Simulation summary

Calculations on tetragonal Pt5ZnGe (P4/mmm) with DFT (r2SCAN) yield a magnitude of e²qQ/h at the Ge site of 0.808 MHz and a max. NQR freq. (Ge) of 0.135 MHz.

Calculations on tetragonal ScHf2AuN (P4/mmm) with DFT (r2SCAN) yield a magnitude of e²qQ/h at the Hf site of 2805 MHz, a max. NQR freq. (Hf) of 596 MHz, a zz component of the Au electric-field-gradient tensor in its principal axis system of -2.40 ×10²¹ V/m², an EFG asymmetry parameter η at the Au site of 0.00, a magnitude of e²qQ/h at the Au site of 31.7 MHz and a max. NQR freq. (Au) of 15.9 MHz.

Calculations on trigonal SrAu2Te2 (P-3m1) with r2SCAN+rVV10 yield a magnitude of e²qQ/h at the Au site of 438 MHz and a max. NQR freq. (Au) of 219 MHz.

Calculations on MgIr4Zn2Sn (P4/mmm) with DFT (r2SCAN) yield a magnitude of e²qQ/h at the Ir site of 55.8 MHz and a max. NQR freq. (Ir) of 28.6 MHz.

With DFT (r2SCAN), we obtain for orthorhombic SrAu (Pnma) a magnitude of e²qQ/h at the Au site of 168 MHz and a max. NQR freq. (Au) of 89.9 MHz.

With DFT (r2SCAN), we obtain for orthorhombic BaAuIn2Sn (Imm2) a magnitude of e²qQ/h at the Au site of 56.0 MHz and a max. NQR freq. (Au) of 31.9 MHz.

Calculations on orthorhombic CsNpOsO6 (Imma) with DFT (r2SCAN) yield a magnitude of e²qQ/h at the Os site of 362 MHz and a max. NQR freq. (Os) of 182 MHz.

With DFT (r2SCAN), we obtain for tetragonal YRhIrGe2 (P4/nmm) a magnitude of e²qQ/h at the Ir site of 151 MHz and a max. NQR freq. (Ir) of 75.4 MHz.

With DFT (r2SCAN), we obtain for tetragonal CrIrAl5 (P4/mmm) a magnitude of e²qQ/h at the Ir site of 273 MHz and a max. NQR freq. (Ir) of 136 MHz.

With DFT (r2SCAN), we obtain for orthorhombic K2Hg(BrO3)2(NO3)2 (Pnnm) a magnitude of e²qQ/h at the Hg site of 27.6 MHz, a max. NQR freq. (Hg) of 13.8 MHz, a zz component of the N electric-field-gradient tensor in its principal axis system of -0.27 ×10²¹ V/m², an EFG asymmetry parameter η at the N site of 0.49 and a magnitude of e²qQ/h at the N site of 0.134 MHz.

With DFT (r2SCAN), we obtain for IrAuZn2 (I4/mmm) a magnitude of e²qQ/h at the Au site of 306 MHz and a max. NQR freq. (Au) of 153 MHz.

With DFT (r2SCAN), we obtain for trigonal KHgScF6 (P-31c) a magnitude of e²qQ/h at the Hg site of 119 MHz and a max. NQR freq. (Hg) of 59.4 MHz.

With DFT (r2SCAN), we obtain for monoclinic V2IrPt8 (C2/m) a magnitude of e²qQ/h at the Ir site of 67.9 MHz and a max. NQR freq. (Ir) of 34.0 MHz.

Calculations on LaAuO2 (P63/mmc) with DFT (r2SCAN) yield a magnitude of e²qQ/h at the Au site of 584 MHz and a max. NQR freq. (Au) of 292 MHz.

With DFT (r2SCAN), we obtain for K2IrCl5·H2O (Pnma) a magnitude of e²qQ/h at the Ir site of 56.0 MHz and a max. NQR freq. (Ir) of 31.8 MHz.

With DFT (r2SCAN), we obtain for tetragonal Sr2Rh3AuSn4 (P-4m2) a magnitude of e²qQ/h at the Au site of 173 MHz and a max. NQR freq. (Au) of 86.5 MHz.